First-principles data

When BiNa2K4Sb (P-6m2, No. 187) is calculated with r2SCAN shifted to the HSE06 gap + SOC, the index of refraction at 589 nm for light polarized perpendicular to the c-axis is 3.06 and the refractive index for 589 nm light polarised parallel to the c-axis is 2.93. We ran r2SCAN shifted to the HSE06 gap on SrCe2PN5 (I4/mcm) and found that its index of refraction at 589 nm for light polarized perpendicular to the c-axis is 4.04 and its refractive index for 589 nm light polarised parallel to the c-axis is 3.50. We ran r2SCAN shifted to the HSE06 gap on TlCu3Se2 (C2/m) and found that its n_b(589 nm) is 3.87, its index of refraction for 589 nm light polarized perpendicular to the bc-plane is 4.00 and its refractive index for 589 nm light polarised parallel to the c-axis is 4.23. We ran r2SCAN+rVV10 shifted to the HSE06 gap on NpGe2F8 (C2/m, No. 12) and found that its refractive index n for 589 nm light polarised normal to (001) is 1.73, its refractive index n_a at 589 nm is 1.76 and its n_b(589 nm) is 1.76. When C26H28O4 (P-1, No. 2) is calculated with r2SCAN+rVV10 shifted to the HSE06 gap, the refractive index at 589 nm at 40° to the c axis is 1.57, the refractive index n at 16° from [100] (λ = 589 nm) is 1.80 and the refractive index at 589 nm at 54° to the c axis is 2.40. We ran r2SCAN shifted to the HSE06 gap on WHgO3F2 (P21/m, No. 11) and found that its refractive index at 589 nm at 21° to the c axis is 1.88, its n_b(589 nm) is 2.00 and its refractive index n at 40° from [100] (λ = 589 nm) is 2.02. When ordered Sr0.5Ca0.5N (C2/m, No. 12) is calculated with r2SCAN shifted to the HSE06 gap, the n(589 nm, E nearly ⊥ ac) is 1.80, the refractive index at 589 nm at 19° to the c axis is 1.52 and the refractive index n at 27° from [100] (λ = 589 nm) is 2.67. When IrAlBiO6 (P-31c, No. 163) is calculated with r2SCAN shifted to the HSE06 gap, the index of refraction at 589 nm for light polarized perpendicular to the c-axis is 2.12 and the refractive index for 589 nm light polarised parallel to the c-axis is 1.98. When VAgRb2Se4 (Fddd, No. 70) is calculated with r2SCAN+rVV10 shifted to the HSE06 gap, the refractive index n_a at 589 nm is 2.94, the n_b(589 nm) is 2.92 and the refractive index for 589 nm light polarised parallel to the c-axis is 2.74. When Fr2ThF6 (Immm) is calculated with r2SCAN shifted to the HSE06 gap, the refractive index n_a at 589 nm is 1.54, the n_b(589 nm) is 1.54 and the refractive index for 589 nm light polarised parallel to the c-axis is 1.55. We ran r2SCAN shifted to the HSE06 gap + SOC on PbAt2 (R-3m, No. 166) and found that its index of refraction at 589 nm for light polarized perpendicular to the c-axis is 3.45 and its refractive index for 589 nm light polarised parallel to the c-axis is 3.66. When W2AlInO8 (P-3m1, No. 164) is calculated with r2SCAN+U shifted to the HSE06 gap, the index of refraction at 589 nm for light polarized perpendicular to the c-axis is 1.97 and the refractive index for 589 nm light polarised parallel to the c-axis is 2.00. We ran r2SCAN+rVV10 shifted to the HSE06 gap on C9H13FN6O3 (P-1, No. 2) and found that its index of refraction at 589 nm along a principal axis tilted 44° from b is 1.48, its refractive index n at 39° from [100] (λ = 589 nm) is 1.85 and its refractive index at 589 nm at 31° to the c axis is 2.00. We ran r2SCAN+U shifted to the HSE06 gap on Na4CrV3O8 (C2/m) and found that its refractive index at 589 nm at 43° to the c axis is 1.86, its refractive index n at 10° from [100] (λ = 589 nm) is 2.03 and its n_b(589 nm) is 2.24. We ran r2SCAN+rVV10 shifted to the HSE06 gap on AgCs5Br4 (I4/mmm, No. 139) and found that its index of refraction at 589 nm for light polarized perpendicular to the c-axis is 1.99 and its refractive index for 589 nm light polarised parallel to the c-axis is 1.88. When Cs3V4O14Te2Cl (Pnnm, No. 58) is calculated with r2SCAN+U shifted to the HSE06 gap, the refractive index n_a at 589 nm is 1.89, the n_b(589 nm) is 1.91 and the refractive index for 589 nm light polarised parallel to the c-axis is 1.98.